DFT results

Crystal	Space group	Case	Theory	Calculated band gap E$_g$ [eV]	measured
TeO$_2$	Ima2, orthorhombic	+4.5% shear strain between [001] and [100]	PBEsol	2.52	unstrained TeO2 (amorphous): optical gap = 3.37 eV
Mo4ReS6Te4	#160	-	rev-vdW-DF2	0.00	-
pyrochlore Lu$_2$V$_2$O$_7$	-	no spin	WC	0.00	-
InFeIr2	Fm-3m	on the lattice of MgFeIr2	HSE06	0.00	-
MgIn$_2$GeN$_4$	Pmm2, orthorhombic	-	HSE06	0.73	-
Ba2SiTeSe3	P21/m	-	HSE12	3.00	-
Pb$_3$S$_2$Te	P$\bar{3}$m1, trigonal	-	GW (G₀W₀@HSE06)	0.88	-
15R-ZnS	-	+4.5% biaxial strain in the (0001) plane	r2SCAN	2.27	unstrained ZnS (phase not stated): band gap = 3.6 eV (bulk)
IF5	Cmc21	-	rev-vdW-DF2	4.24	-
Sc3Au2Hg	P4/mmm	-	HSE06	0.00	-
Sn$_4$CdS$_4$Te	I4/m, tetragonal	on the lattice of Pb4CdS4Te	sX-LDA	0.56	-
Fe$_2$Co$_2$Si	R$\bar{3}$m, rhombohedral	on the lattice of Fe2Co2Al	HSE06	0.00	-